First-principles data

CsGaSe3 (space group #14) by r2SCAN+rVV10 -> effective mass of holes normal to the (100) plane 1.1 m_0, hole eff. mass (b direction) 1.5 m_0, mh* (∥ c) 4.3 m_0
LaCu5Si3 (space group #63) by DFT-r2SCAN -> number of electrons in occupied 3p states per Si atom 3.3, DOS-weighted average of E − EF over occupied Si 3p states -3.57 eV
La6Sb2PSe3 (space group #12) by r2SCAN+rVV10 -> L* value 60, a* coordinate in CIELAB color space -4, b* -2, CIE 1976 a,b chroma 4
MgZn6Al2 (space group Immm) by DFT-r2SCAN -> real part of the relative permittivity at 633 nm -38, ε″(633 nm) 31
SrCaSiO4 (space group #11) by r2SCAN shifted to the HSE06 gap -> index of refraction along b at a wavelength of 589 nm 1.69, refractive index n at 39° from [100] (λ = 589 nm) 1.71, n at 589 nm along the indicatrix axis 21° from the crystallographic c axis 1.73
BiZrS2 (space group #15) by DFT-r2SCAN -> E_form -1.2 eV atom⁻¹
Ca2IrGe2 (space group #12) by DFT-r2SCAN -> bare Drude plasma energy 2.87 eV, minimum unscreened plasma energy over polarizations 1.89 eV, first (lowest) plasmon energy 15.25 eV, absorptance averaged over the solar spectrum in the opaque limit 54 %, visible light transmittance of a 10 nm film 30 %, spectral width of the hyperbolic regime 0.00 eV
CaTi4Ir5 (space group #123) by DFT-r2SCAN -> mean imaginary part of the interband dielectric function from 800 to 2500 nm 32
K3Er2TmO6 (space group #12) by DFT-r2SCAN (remark: 4f levels left out) -> convex hull distance ΔE_hull 0.0 meV/atom, density 6.41 g/cc
Ir5Zn2GaB2 (space group #127) by DFT-r2SCAN -> average net Bader charge per Ir atom -0.57 e, average net Bader charge per Zn atom 0.82 e, average net Bader charge per Ga atom 0.72 e, average net Bader charge per B atom 0.24 e
AgCuCr4Se8 (space group #216) by DFT-r2SCAN -> Ag magnetic moment -0.08 μ_B, Cu magnetic moment -0.16 μ_B, Cr magnetic moment 2.88 μ_B
C13H13NO4 (space group #2) by r2SCAN+rVV10 -> electron band mass 9.70 m_0
Bi2NiRuO6 (space group #14) by DFT-HSE06 -> computed direct gap Eg^dir 2.03 eV
LaRhPdIn (space group #164) by DFT-r2SCAN -> average Bader volume of La 21.7 Å^3, average Bader volume of Rh 21.8 Å^3, average Bader volume of Pd 22.1 Å^3, average Bader volume of In 20.9 Å^3
MgHf2In5 (space group #55) by DFT-r2SCAN -> hafnium 5d density of states at the Fermi energy per eV per hafnium atom 0.62, indium 5s density of states at the Fermi energy per eV per indium atom 0.088, indium 5p density of states at the Fermi energy per eV per indium atom 0.18
W3Mn (space group #223) by DFT-r2SCAN -> cell volume per atom 15 Å³/atom
Cr3Si-type Nb3Sb by DFT-r2SCAN -> average net Bader charge per Nb atom 0.38 e, average net Bader charge per Sb atom -1.14 e
BaC6 (space group #194) by DFT-r2SCAN (remark: metallic, and in good metals electrons carry most of the heat) -> Wiedemann–Franz estimate of κe at T = 300 K 86 W/m·K, K/μ 1.55, longitudinal acoustic velocity 8.21 km/s, vt 4.83 km/s, vm 5.36 km/s, θD 692 K, κ_min 1.9 W/m·K
C4H6CuO5 (space group #31) by r2SCAN+rVV10 -> stiffness matrix element C44 14.8 GPa, stiffness matrix element C55 16.3 GPa, stiffness matrix element C66 11.0 GPa
AuSn (space group #225) by DFT-r2SCAN -> bare Drude plasma energy 10.28 eV, first (lowest) plasmon energy 10.42 eV, localized surface plasmon resonance quality factor −ε1/ε2 at 633 nm 0.93, absorptance averaged over the solar spectrum in the opaque limit 14 %, visible light transmittance of a 10 nm film 14 %, mean imaginary part of the interband dielectric function from 800 to 2500 nm 16
Ag2F5 (space group #2) by r2SCAN shifted to the HSE06 gap -> computed E_onset − Eg 0.06 eV, threshold energy for direct absorption of 10 per micrometer 1.96 eV, direct absorption coefficient at 589 nm 24 per μm, limiting efficiency of a 0.5-micrometre-thick solar cell based on the direct absorption spectrum 24.3 %
C7H11LaN10O6 (space group #24) by DFT-HSE06 -> computed direct gap Eg^dir 4.70 eV, computed band gap in the presence of spin-orbit coupling 4.70 eV
Gd2Rh2Pb (space group #65) by DFT-r2SCAN -> magnetization M 0.0 Bohr magnetons per atom
YPd3Ga2 (space group #191) by DFT-r2SCAN -> ε2^inter(3 eV) 9.5, ε2^inter(5 eV) 5.7